tetragonal cuprous aluminum tetrachloride (space group I$\bar{4}$), Zn at the Cu position (Zn$_{\mathrm{Cu}}$), Zn doping level: 20%; DD-r²SCANH; computed E$_{gap}$ (HOMO-LUMO) 3.378 eV; total spin moment m$_s$ of the cell 1 μ_B; highest spin magnetic moment among all atomic sites 0.493 μ_B
K2SrSnBr6 (space group R3), Te substituting for Br (site 2 of 2), 16.7% Te; WC; computed E$_{gap}$ (HOMO-LUMO) 0.000 eV
triclinic GaIn$_4$P$_2$As$_3$ (space group P1); DFT (PBEsol); computed E$_{gap}$ (HOMO-LUMO) 0.000 eV
monoclinic Sn$_3$Pb$_4$Se$_7$ (space group C2/m); DFT (PBEsol); computed E$_{gap}$ (HOMO-LUMO) 0.000 eV
Sn3Ge4 (space group Cm), neutral Ge vacancy (site 3 of 8), 42-atom cell; hybrid DFT (HSE06); computed E$_{gap}$ (HOMO-LUMO) 0.000 eV
orthorhombic ordered In$_{0.25}$Ga$_{0.75}$N (space group Pmm2), neutral N-site vacancy (V$_{\mathrm{N}}$) (next to 2 Ga and 2 In), 32-site supercell; optB88-vdW; computed E$_{gap}$ (HOMO-LUMO) 0.000 eV
θ-alumina (space group C2/m), Ag at the Al position (Ag$_{\mathrm{Al}}$) (6-fold site), site fraction 1/12; DD-RSH-CAM; computed E$_{gap}$ (HOMO-LUMO) 4.586 eV; total spin moment m$_s$ of the cell 2 μ_B; highest spin magnetic moment among all atomic sites 0.814 μ_B
triclinic AlGa$_6$InSb$_8$ (space group P1), neutral Sb-site vacancy (V$_{\mathrm{Sb}}$) (site 3 of 8), 32-site supercell; hybrid DFT (HSE06); computed E$_{gap}$ (HOMO-LUMO) 0.000 eV
SnGe3Te4 (space group Pm), B substituting for Ge (site 2 of 3), 1 in 12; DD-RSH-CAM (remark: doubtful); computed E$_{gap}$ (HOMO-LUMO) 0.073 eV
trigonal Zn$_3$HgSe$_2$Te$_2$ (space group P3m1), Sb at the Se position (Sb$_{\mathrm{Se}}$) (next to 4 Zn), site fraction 1/8; DFT (PBEsol); computed E$_{gap}$ (HOMO-LUMO) 0.000 eV
monoclinic AlIn$_7$As$_5$Sb$_3$ (space group Pm), neutral In-on-As antisite (In$_{\mathrm{As}}$) (site 3 of 5), 32-site supercell; hybrid DFT (HSE06) (remark: doubtful: the moment doesn't fit the electron count, so bands are partly filled on this k-mesh); computed E$_{gap}$ (HOMO-LUMO) 0.000 eV; total spin moment m$_s$ of the cell 1.25 μ_B; highest spin magnetic moment among all atomic sites 0.193 μ_B
trigonal B$_6$P$_2$AsSb$_3$ (space group P3m1), neutral Sb self-interstitial (Sb$_{\mathrm{i}}$), 48-site supercell; r²SCAN+rVV10; computed E$_{gap}$ (HOMO-LUMO) 0.000 eV
hexagonal InLaSr (space group P6$_3$/mmc), neutral La-on-In antisite (La$_{\mathrm{In}}$), 36-site supercell; hybrid DFT (HSE06); computed E$_{gap}$ (HOMO-LUMO) 0.000 eV
pilsenite (Bi$_4$Te$_3$), Br at the Te position (Br$_{\mathrm{Te}}$) (6-fold site), site fraction 1/12; DFT (r2SCAN); computed E$_{gap}$ (HOMO-LUMO) 0.000 eV
SiO2 (space group C2), V substituting for Si (site 4 of 4), 12.5% V; DSH; computed E$_{gap}$ (HOMO-LUMO) 8.609 eV; total spin moment m$_s$ of the cell 1 μ_B; highest spin magnetic moment among all atomic sites 0.830 μ_B
monoclinic TiYSi$_2$O$_7$ (space group C2); hybrid DFT (HSE06); computed E$_{gap}$ (HOMO-LUMO) 3.268 eV; highest spin magnetic moment among all atomic sites 0.781 μ_B